Simulation summary

Compound; Symmetry; Case; Functional; Remark; Result
the gas-phase reaction [BH2Me]2 → 2 BH2Me; -; -; a collision-limit estimate on ωB97M(2)//PBE0-D3(BJ); not checked against measurements; "log10 of the upper-bound first-order rate constant (s⁻¹) in the high-pressure limit at 200 °C 4.6; log10 of the upper-bound first-order rate constant (s⁻¹) in the high-pressure limit at 300 °C 7.1; log10 of the upper-bound first-order rate constant (s⁻¹) in the high-pressure limit at 400 °C 8.9"
SiH4 on the bare (111) surface of bixbyite Y2O3; -; adsorbed without dissociation, 0.52/nm²; RPBE-D3//r²SCAN+rVV10; not checked against measurements; adsorption energy (negative if bound) -0.49 eV
the reaction cyclo[CCHCHCHCHCH]* → cyclo[CCCHCHCHCH]* + H* on Ru(10-15); -; -; harmonic transition-state theory on RPBE//rev-vdW-DF2; -; "log₁₀ of the forward rate constant kf (s⁻¹) at 200 °C 6.1; log₁₀ of the forward rate constant kf (s⁻¹) at 300 °C 7.4; log₁₀ of the forward rate constant kf (s⁻¹) at 400 °C 8.3; log10(k_rev/s⁻¹) at 300 °C, per site at unit coverages 6.8"
4H-SiC; P6_3mc; Co_i, N↑ − N↓ equivalent to 2 μB at q = +1 and 1 μB at q = 0, higher-lying local minimum at q = 0; HSE06 hybrid DFT; one charge is never the lowest (negative U); "(+1/0) charge transition level above the VBM 2.44 eV; (+1/0) charge transition level below the CBM 0.70 eV"
bare α-Al2O3(0001); -; ligand transfer O* + COCl2 → O-COCl* + Cl*, which hands Cl to a top Al atom (originally bonded to 3 O), 1.37 nm² cell; transition-state theory on rev-vdW-DF2//r²SCAN+rVV10; "not checked against measurements; the barrier may be largely the molecule's release from another site"; "log10 of the pseudo-first-order rate constant in s⁻¹ per free site, from the gas at 1 Torr and 150 °C 2.9; log10 of the pseudo-first-order rate constant in s⁻¹ per free site, from the gas at 1 Torr and 250 °C 2.5; log10 of the pseudo-first-order rate constant in s⁻¹ per free site, from the gas at 1 Torr and 350 °C 2.3; log10(k/s⁻¹) from the adsorbed state at 150 °C 5.4; log10(k/s⁻¹) from the adsorbed state at 250 °C 6.8; log10(k/s⁻¹) from the adsorbed state at 350 °C 7.8"
GaN; P63mc; Al on Ga's site at the prismatic stacking fault on (11-20), with a shift of 1/2[1-101], charge 0; r2SCAN meta-GGA; -; "net atomic charge of Al from Bader analysis, site nearest the fault plane 2.49 e; shortest interatomic distance from Al at the site adjacent to the fault plane (closest site) 1.874 angstrom; Bader charge of Al far from the fault 2.50 e; Al nearest-neighbour distance far from the fault plane 1.895 angstrom; relaxation volume far from the fault -2.0 Å^3"
isolated neutral Cr–Hf atom pair; -; lowest-lying electronic state obtained; scalar-relativistic r²SCAN; -; "energy spacing of the two most stable electronic configurations identified at an interatomic distance of 1.6 Å 0.44 eV; energy spacing of the two most stable electronic configurations identified at an interatomic distance of 1.8 Å 0.32 eV; energy spacing of the two most stable electronic configurations identified at an interatomic distance of 2 Å 0.02 eV"
stack of SiO2 on relaxed Si0.5Ge0.5(001); -; interface ID: 1; TASK; "one small model of the interface; the alloy is an ordered stand-in; the same calculation in HSE06 missed its lab check"; "valence band offset, E_VBM(Si0.5Ge0.5) − E_VBM(a-SiO2) 4.03 eV; conduction band offset, EC(a-SiO2) − EC(Si0.5Ge0.5) 3.57 eV"